Computed values

With B3LYP+SOC, we obtain for AlAs₄B₃ [#8] a theoretical bandgap of 1.78 eV.

With GGA-PBEsol, we obtain for Cd2Zn2SSe3 [R3m] a lowest zone-center optical phonon frequency (negative if imaginary) of 28.12 cm⁻¹.